| formula | symmetry | theory | result |
|---|---|---|---|
| MnSbPoO6 | Cc, #9 | r²SCAN+U | effective mass of electrons at an angle of 16° to [101] 0.97 mₑ; electron mass parallel to the b-axis 2.7 mₑ; effective mass of electrons at an angle of 17° to [10−1] 7.4 mₑ |
| Na2CaZrSe4 | P2/m, #10 | r²SCAN+rVV10 | occupation n_4d per Zr atom 2.6; occupation n_4p per Se atom 5.0; VBM-referenced center of mass of the occupied Se 4p partial DOS -1.99 eV |
| Fr2IrF6 | I4/mmm | r2SCAN | effective density of states for holes at T = 300 K 3e+21 per cm³; VB1–VB2 splitting in the spin channel of the VBM 0.00 eV; energy separation between the spin-up and spin-down valence-band maxima 0.25 eV |
| Ti2MoRh | P4/mmm, #123 | r2SCAN | ΔE_f -0.5 eV per atom |
| Ti3As | I-4, #82 | r2SCAN | bulk elastic modulus 140 GPa |
| Ca2MgScSe4 | P2/m | r2SCAN | reflectance at 450 nm 16 %; reflectance at 550 nm 13 %; reflectance at 633 nm 10 %; reflectance at 650 nm 10 % |
| C20H28N8Na2NiO6 | P-1 | r²SCAN+rVV10 | magnitude of the Ni quadrupole coupling constant 9.64 MHz; highest Ni NQR frequency 4.92 MHz |
| La6As3SeS2 | C2/m, #12 | r²SCAN+rVV10 | plasma frequency ω_p 3.97 eV; root-mean-square Fermi velocity 6.78 ×10⁵ m/s; resistivity–mean free path product (ρλ) 21.9 ×10⁻¹⁶ Ω m²; minimum plasma energy ħω_p 3.81 eV; maximum plasma energy ħω_p 4.22 eV; resistivity–mean free path product along the best axis 19.8 ×10⁻¹⁶ Ω m² |
| KTaCl2F4 | P42/mcm, #132 | r2SCAN | ΔE_f -2.9 eV per atom |
| LaIr2Al3 | P6/mmm, #191 | r2SCAN | ε_2^inter(0.5 eV) 59; ε_2^inter(0.75 eV) 54; ε_2^inter(1 eV) 30; ε_2^inter(1.25 eV) 20; ε_2^inter(1.5 eV) 13; ε_2^inter(2 eV) 11 |
| TlInGa2F8 | P-3m1, #164 | HSE06 | calculated min. direct gap 4.34 eV; calculated band-gap energy (incl. SOC) 4.22 eV; calculated lowest direct bandgap including spin-orbit interaction 4.25 eV |
| La6P2Se3S | C2/m, #12 | r²SCAN+rVV10 | elastic constant C46 -12.1 GPa |
| MgAg5Ga6 | C2/m, #12 | r2SCAN | Ag-4d N(E_F) per eV per Ag atom 0.060; Ga-4s N(E_F) per eV per Ga atom 0.10; Ga-4p N(E_F) per eV per Ga atom 0.35 |
| CaPd6Sn4 | P-6m2, #187 | r2SCAN | reflectance dip wavelength 660 nm; reflectance at the local minimum of the reflection spectrum 52 % |
| RbK2BiBr6 | R3 | r²SCAN shifted to the HSE06 gap + spin-orbit coupling | long-wavelength index of refraction 1.85; optical permittivity ε_opt 3.42; n(589 nm) 1.95; optical birefringence (λ → ∞) 0.004; birefringence Δn at 589 nm 0.003; constringence 10 |
| SrCaTiO4 | I4mm | r2SCAN | V_zz at the Sr nucleus -5.24 ×10²¹ V/m²; electric field gradient asymmetry η at the strontium nucleus 0.00; magnitude of the Sr quadrupole coupling constant 38.6 MHz; highest Sr NQR frequency 6.44 MHz; V_zz at the Ca nucleus -2.86 ×10²¹ V/m²; electric field gradient asymmetry η at the calcium nucleus 0.00 |